- a-GaZnO (Ga:Zn = 5:1), O atom (bonded to 3 Ga; 3.36 Å from the defect) at interstitial H (charge +1; as a hydroxyl; nearest metals Ga at 2.3 Å, Ga at 2.4 Å, Zn at 2.4 Å, Ga at 2.7 Å and Ga at 2.8 Å): HSE06 on r2SCAN geometries (remark: such values missed their lab check; a learned potential made the glass) quadrupole coupling C_Q of ¹⁷O 3.53 MHz